Simulation summary

## YNi4Ga6 (space group #187)
r2SCAN results
reflectance (λ = 450 nm): 48 %
reflectance (λ = 550 nm): 57 %
reflectance (λ = 633 nm): 62 %
reflectance (λ = 650 nm): 62 %

## YPt2Cu3 (space group P6/mmm)
r2SCAN results
reflectance (λ = 450 nm): 51 %
reflectance (λ = 550 nm): 59 %
reflectance (λ = 633 nm): 61 %
reflectance (λ = 650 nm): 61 %

## Hf2PtZn (space group Amm2)
r2SCAN results
reflectance (λ = 450 nm): 44 %
reflectance (λ = 550 nm): 57 %
reflectance (λ = 633 nm): 55 %
reflectance (λ = 650 nm): 54 %

## Ti3CAs (space group #63)
r2SCAN results
reflectance (λ = 450 nm): 43 %
reflectance (λ = 550 nm): 48 %
reflectance (λ = 633 nm): 51 %
reflectance (λ = 650 nm): 52 %

## CaScSn2 (space group Amm2)
r2SCAN results
reflectance (λ = 450 nm): 49 %
reflectance (λ = 550 nm): 48 %
reflectance (λ = 633 nm): 43 %
reflectance (λ = 650 nm): 42 %

## Ca2Pd4AlSn3 (space group #115)
r2SCAN results
reflectance (λ = 450 nm): 51 %
reflectance (λ = 550 nm): 69 %
reflectance (λ = 633 nm): 64 %
reflectance (λ = 650 nm): 65 %

## BaLaIr4Ge4 (space group #123)
r2SCAN results
reflectance (λ = 450 nm): 44 %
reflectance (λ = 550 nm): 40 %
reflectance (λ = 633 nm): 44 %
reflectance (λ = 650 nm): 45 %

## Ba3Y3MgSe8 (space group R-3m)
r2SCAN+rVV10 results
reflectance (λ = 450 nm): 20 %
reflectance (λ = 550 nm): 16 %
reflectance (λ = 633 nm): 14 %
reflectance (λ = 650 nm): 14 %

## Sr2Mo2N5 (space group #25)
r2SCAN results
reflectance (λ = 450 nm): 32 %
reflectance (λ = 550 nm): 29 %
reflectance (λ = 633 nm): 26 %
reflectance (λ = 650 nm): 27 %

## YCuSbO (space group #129)
r2SCAN results
reflectance (λ = 450 nm): 29 %
reflectance (λ = 550 nm): 16 %
reflectance (λ = 633 nm): 19 %
reflectance (λ = 650 nm): 27 %

## Mg4Ni3Pd (space group R-3m)
r2SCAN results
reflectance (λ = 450 nm): 50 %
reflectance (λ = 550 nm): 54 %
reflectance (λ = 633 nm): 62 %
reflectance (λ = 650 nm): 63 %

## Ca3AgAu3 (space group #44)
r2SCAN results
reflectance (λ = 450 nm): 49 %
reflectance (λ = 550 nm): 61 %
reflectance (λ = 633 nm): 61 %
reflectance (λ = 650 nm): 61 %

## Pt7Ag5 (space group #25)
r2SCAN results
reflectance (λ = 450 nm): 60 %
reflectance (λ = 550 nm): 67 %
reflectance (λ = 633 nm): 70 %
reflectance (λ = 650 nm): 71 %

## YSc4Mg (space group P4/mmm)
r2SCAN results
reflectance (λ = 450 nm): 48 %
reflectance (λ = 550 nm): 55 %
reflectance (λ = 633 nm): 56 %
reflectance (λ = 650 nm): 55 %

## Y2RuPt3Si4 (space group #115)
r2SCAN results
reflectance (λ = 450 nm): 44 %
reflectance (λ = 550 nm): 50 %
reflectance (λ = 633 nm): 50 %
reflectance (λ = 650 nm): 50 %

## ZrNi4Cd (space group F-43m)
r2SCAN results
reflectance (λ = 450 nm): 48 %
reflectance (λ = 550 nm): 49 %
reflectance (λ = 633 nm): 62 %
reflectance (λ = 650 nm): 63 %